orthorhombic Bi2TiAlO6 in Amm2, uniaxial ε_[010] = +2%, ε_⊥ = 0 / GGA-PBEsol / density of states N(E) averaged over approximately E_F ± 0.2 eV 0.348 states/eV per atom / spin polarization ratio near the Fermi energy 42.58 % / maximum local spin moment 0.397 μ_B / ΔE vs. the undeformed cell 2.846 meV/atom / tension-positive uniaxial stress 4.506 GPa
cubic Li2CaSi in Pm-3m / GGA-PBEsol / density of states N(E) averaged over approximately E_F ± 0.4 eV 0.451 states/eV per atom